First-principles data

Ga2AlAs2Bi [I-4m2] | GGA-PBE (remark: without LO-TO splitting) | ω_max(Γ): 332 1/cm